First-principles data

ScZn2 in P6/mmm; RPA@r²SCAN (remark: doubtful: it includes the strain energy of another functional's geometry); enthalpy of formation: -0.35 eV/atom
PdPt3Al8 in Pm-3m; PBEsol; enthalpy of formation: -0.82 eV/atom